HSE06 gives the (101) surface plane of tetragonal PtSe (P42/m, No. 84) (film thickness 9.6 Å) a VBM depth below vacuum of 5.8 eV. PET-MAD-S 1.6 (machine-learned potential) predicts that tetragonal YInV2O8 (I-4m2, No. 119) (remark: doubtful: the cell is unstable against strain in DFT) has a K_0 of 147 GPa.